Relaxed structures from a DFT study of the gas-phase ligand exchange Al(C2H5)2Cl + Zn(C2H5)2 → Al(C2H5)3 + Zn(C2H5)Cl

They can include metastable forms and fragments. Learned potentials proposed many of the starting structures.

The products' complex (1 Al, 8 C, 1 Cl, 20 H and 1 Zn atoms, singlet), relaxed in ωB97X-D3(BJ):
31
pbc="F F F"
Al 0.464 0.088 0.873
C 1.142 0.488 2.657
H 0.329 0.918 3.271
H 1.385 -0.477 3.14
C 2.372 1.407 2.69
H 3.207 0.984 2.109
H 2.156 2.399 2.255
H 2.741 1.585 3.715
C -0.893 -1.308 0.525
H -1.707 -1.162 1.259
H -1.404 -1.225 -0.456
C -0.306 -2.722 0.661
H 0.47 -2.905 -0.1
H 0.174 -2.867 1.644
H -1.067 -3.513 0.553
Cl 2.092 -0.349 -0.627
Zn -0.023 0.485 -1.586
C -0.653 -0.119 -3.335
H -1.737 0.07 -3.424
H -0.175 0.493 -4.12
C -0.348 -1.607 -3.564
H 0.733 -1.815 -3.501
H -0.837 -2.246 -2.81
H -0.691 -1.956 -4.554
C -0.233 1.911 -0.009
H -0.159 2.558 -0.907
H 0.556 2.366 0.62
C -1.619 2.099 0.628
H -1.714 1.543 1.576
H -1.84 3.155 0.854
H -2.415 1.722 -0.033

The reactants' complex (1 Al, 8 C, 1 Cl, 20 H and 1 Zn atoms, singlet), relaxed in ωB97X-D3(BJ):
31
pbc="F F F"
Al -1.687 0.427 0.409
C -0.976 -0.658 -1.205
H -2.019 -1.032 -1.268
H -0.401 -1.599 -1.135
C -0.642 0.092 -2.507
H 0.41 0.433 -2.535
H -1.272 0.987 -2.617
H -0.788 -0.535 -3.402
C -2.091 -0.771 1.897
H -2.497 -0.212 2.759
H -2.884 -1.482 1.606
C -0.828 -1.543 2.318
H -1.01 -2.265 3.132
H -0.034 -0.865 2.679
H -0.402 -2.123 1.479
Cl -3.142 1.759 -0.399
Zn 0.734 0.162 0.014
C 2.535 -0.507 -0.356
H 3.051 -0.685 0.603
H 3.113 0.29 -0.857
C 2.547 -1.783 -1.208
H 2.019 -2.613 -0.708
H 2.051 -1.631 -2.182
H 3.571 -2.137 -1.421
C -0.151 1.77 1.097
H 0.593 1.605 1.897
H -1.048 2.037 1.693
C 0.236 2.981 0.228
H 1.191 2.821 -0.302
H 0.353 3.9 0.825
H -0.532 3.177 -0.536
